First-principles data

Q: What does B2GP-PLYP-D3(BJ)//ωB97X-D3(BJ) give for the gas-phase dissociation RhCp(CO)(PH3) → Rh(CO)(PH3) + Cp (remark: not checked against measurements)?
A: The bond dissociation energy (BDE) at 0 K is 3.92 eV.

Task: estimate the r²SCAN + transition-state theory with r²SCAN vibrations result for the Ta vacancy on the Si/Ta-terminated (101) surface of CuAl2-type Ta2Si (lowest-energy termination, no surface reconstruction) (remark: this method missed its lab check on pure metals' adatoms; uses lower magnetic states in which it wasn't relaxed; this ideal face wouldn't be stable in equilibrium).
Answer: log10 of the defect diffusion coefficient along [-1-11] in cm²/s at 300 °C -24.5

Q: What does LAK on r²SCAN geometries give for an In atom (neighbours O at 2.04, 2.06, 2.07 and 2.08 Å; nearest metal In at 3.31 Å; 2.78 Å from the defect) at an O vacancy (charge +1; the missing O was bonded to 2 In, 1 Ga and 1 Zn; nearest metals In at 1.9 Å, Zn at 2.2 Å, Ga at 2.3 Å, In at 2.8 Å and Zn at 3.7 Å) in amorphous In-Ga-Zn oxide (In:Ga:Zn = 2:1:3) (remark: a learned potential made the glass; this form is never the stable one in HSE06)?
A: The s-orbital spin population in the atom's PAW sphere is 0.001 electrons, the l = 1 projected spin population in the atom's PAW augmentation sphere is -0.002 electrons and the d-orbital spin population in the atom's PAW sphere is 0.002 electrons.

Q: What does DFT (r2SCAN) give for a Ga atom (bonded to 4 O; 3.01 Å from the defect) at an O vacancy (charge +2; the missing O was bonded to 2 In and 2 Zn; nearest metals Zn at 2.2 Å, In at 2.4 Å, In at 2.4 Å, Ga at 3.0 Å and Zn at 3.5 Å) in amorphous InGaZnO4 (remark: not checked against measurements; a learned potential made the glass; includes a lasting rearrangement of the glass; without the cell's charged background, about 0.2 eV higher per unit of positive charge; with the core hole its sign may differ)?
A: The Ga 1s BE shift (initial state only) vs. mean Ga BE of the defect-free film is 0.39 eV and the change in the atom's initial-state Ga 1s binding energy on introducing the defect is 0.20 eV.

Q: What does LAK on r²SCAN geometries give for an In atom (bonded to 5 O; 3.60 Å from the defect) at an O vacancy (charge 0; the missing O was bonded to 3 In; nearest metals In at 1.4 Å, In at 2.1 Å, In at 2.2 Å, In at 3.2 Å and In at 3.6 Å) in amorphous In-Ga-Zn oxide (In:Ga:Zn = 10:1:1) (remark: such values missed their lab check, which had only other elements; a learned potential made the glass)?
A: The ¹¹⁵In C_Q is -254 MHz.

Q: What does RPBE give for Ag-doped Ir Σ5 (210)[001] symmetric tilt grain boundary (fcc) (A = 0.83 nm² per solute) (remark: only its sign in r2SCAN was checked against measurements; the fracture surfaces are metastable)?
A: The Rice-Wang change in work of separation per solute atom, solute at its most stable site on either fracture surface (negative if embrittling) is -1.37 eV.

Task: estimate the HSE06 on r²SCAN geometries result for Si-substituted InGaZnO4 (R3m, 11.1% of the In sublattice, 1.4×10²¹ cm⁻³) (non-SOC calculation, crystal with distinct Ga and Zn layers, ordered array of charge-neutral dopants, undoped lattice constants from r2SCAN) (remark: this method missed its lab check).
Answer: theoretical Δ(EC − EV) of the pristine host with the same density n of jellium-compensated electrons -0.130 eV, upward shift of the absorption onset energy (pristine host, same electron density, uniform neutralising background) 1.257 eV, Drude effective mass of the pure host with as many conduction electrons on a homogeneous positive background 0.443 m_0 and unscreened plasma frequency of the undoped host with the same number of electrons in a jellium background 2.06 eV

Q: What does rev-vdW-DF2 give for the band of the wag of SiH2 bonded to Si (mixed with the wag of H bonded to two Si; one mode per cell) at the reacting site after the step Si2H6(g) → Si2H5* + H* (at the two atoms of one dimer (bare Si and bare Si)) on clean Si0.75Ge0.25(001)-2×1 (2.4 nm² supercell) (remark: not checked against measurements; the product may have lower forms)?
A: The out-of-plane IR intensity per cell is 20 km/mol.

Task: estimate the rev-vdW-DF2 result for the reaction CH3CHO* → CH3CO* + H* on Rh(111) (remark: this method missed its lab check; the saddle is mainly another motion than the bond's breaking).
Answer: forward activation barrier from the adsorbed reactant 0.24 eV and Ea,app (from the gas-phase reactant) -0.76 eV

Q: What does RPBE on r²SCAN geometries give for Mn_Al at the (111) intrinsic stacking fault in cubic Al (space group Fm-3m, cubic) (remark: not checked against measurements; the reference site may not be converged)?
A: The segregation energy at the site closest to the fault plane (negative = bound) is 0.053 eV and the segregation energy at the lowest-energy site near the fault (negative = bound) is -0.028 eV.

Task: estimate the transition-state theory on r²SCAN+rVV10 result for the reaction Cl* + SiMe3* → SiMe3Cl (ligand's removal by a reducing agent's fragment; following SiMe3Cl → SiMe3* + Cl*; the grafted Si is bonded to three Mo of the surface) on pristine Mo(110) surface (surface cell area 1.12 nm²) (remark: not checked against measurements; the products lie above the transition state).
Answer: log10 of the rate constant in s⁻¹ at 100 °C -18.6, log10 of the rate constant in s⁻¹ at 200 °C -11.7, log10 of the rate constant in s⁻¹ at 300 °C -7.1 and log10 of the rate constant in s⁻¹ at 400 °C -4.0

Task: estimate the B2GP-PLYP-D3(BJ)//ωB97X-D3(BJ) result for the gas-phase dissociative electron attachment e⁻ + StBu → tBu⁻ + S (parent molecule: tert-butanethiyl radical) (remark: not checked against measurements).
Answer: thermochemical threshold Eth(0 K) 3.02 eV